| Crystal | Case | Theory | Remark | Result |
|---|---|---|---|---|
| clean Ag(111) surface after uptake of 1.2 N atoms/nm² | reaction NH3(g) → N(surface) + 3/2 H2(g), 0.86 nm² supercell | rev-vdW-DF2//r2SCAN+rVV10 | r2SCAN+rVV10 missed its lab check | mean energy change of the reaction on going from zero to this coverage 3.71 eV |
| aqueous conversion of [Ca(C2H4NO2)(OH)(H2O)5] (capped trigonal prismatic, singlet, ligand bound by 1 carboxyl O) to [Ca(C2H4NO2)(OH)(H2O)4] (octahedral, singlet, ligand bound by 1 carboxyl O) | balanced by liquid water; ligand, in any protonation state: glycinate | r2SCAN-D4/SMD//B3LYP-D4 with no outer waters | not checked against measurements | standard ΔG at 25 °C 12.4 kJ mol⁻¹ |
| m-HfO₂ | substitutional silicon impurity at the hafnium site complexed with a substitutional tungsten impurity at the hafnium site (Si_Hf–W_Hf), net magnetization 1 μB (q = -1), 2 μB (q = -2), metastable geometry for q = -2 | HISS | may be a broken-symmetry spin state; the host also self-traps holes; such values missed their lab check | vertical emission energy for radiative hole capture at charge state -2 4.51 eV |
| polar o-phase (Pca21) ZrO₂ containing uncompensated O vacancies at a site concentration of 3.12% | epitaxially matched to polar-phase (111) at +2% in-plane biaxial strain, oriented to minimize its own energy, Zr₃₂O₆₂ cell | HSE06 on r2SCAN+rVV10 geometries | not checked against measurements | film energy relative to the polar orthorhombic phase (Pca2_1) film 0.1 meV per formula unit |
| 2×1-reconstructed Ge(001), otherwise H-terminated | reaction PHC(CH3)3* → PH2* + CH2C(CH3)2(g) (β-hydride elimination; the group's β H atom goes to the P atom that bore the alkyl) at the two atoms of one dimer (Ge-PHC(CH3)3 and Ge-H), 2.56 nm² supercell | rev-vdW-DF2//r2SCAN+rVV10 | not checked against measurements; a lower path may exist; its electronic state is in doubt | barrier height 2.45 eV; Ea,rev (from adsorbed products) 1.49 eV |
| diamond (C) | aluminum on a lattice site complexed with aluminum on a lattice site (Al_C–Al_C), spin-1/2 center with charge +1, near-Cs symmetry | DFT-HSE06 | - | summed spin population Σρ(Al) 0.05 electrons; summed spin population Σρ(C) 0.95 electrons |
| hydroxylated α-Al2O3(0001), with 15.3 bridging OH per nm² | reaction O-H* + SiHMe3 → O-SiMe3* + H2 (first ligand exchange), 1.37 nm² cell | transition-state theory on r2SCAN+rVV10 | this method missed its lab check on barriers | base-10 log of the elementary-step rate constant, in s⁻¹, from the adsorbed initial state at 100 °C -8.3; base-10 log of the elementary-step rate constant, in s⁻¹, from the adsorbed initial state at 200 °C -3.8; base-10 log of the elementary-step rate constant, in s⁻¹, from the adsorbed initial state at 300 °C -0.9; base-10 log of the elementary-step rate constant, in s⁻¹, from the adsorbed initial state at 400 °C 1.2 |
| (2×1)-reconstructed Si(100) surface with each dimer atom capped by one F | C atom (in C5H2F6O2; bonded to O and 2 C) of reacted hexafluoroacetylacetone (enol) (inserted into a surface Si-Si bond), surface coverage 0.85 nm⁻² | r2SCAN on r2SCAN+rVV10 geometries | other products may be lower | Bader charge on C in the ground state 0.54 e; q_Bader(C) with the core hole (hole charge included) -0.49 e; change in adsorbate Bader electron population from the ground state to the core-hole state (overestimates electron transfer) 0.21 |